Calculated properties

Formula  System  Functional  Remark  Nuclear quadrupole coupling constant C_Q of ¹⁷O [MHz]
amorphous InGaZnO4 quenched at 270 K/ps  O atom (bonded to 3 In and 1 Zn at 1.98 to 2.33 Å), non-defective cell, melt-quench realization 1  HSE06 on r2SCAN geometries  such values missed their lab check; a learned potential made the glass  3.90